Simulation summary

Sc2Ti4Ni3N3 (C2/c) by r2SCAN meta-GGA => shortest Ti–N distance 2.04 angstrom, shortest Sc–N distance 2.30 angstrom, shortest Ti–Ni distance 2.53 angstrom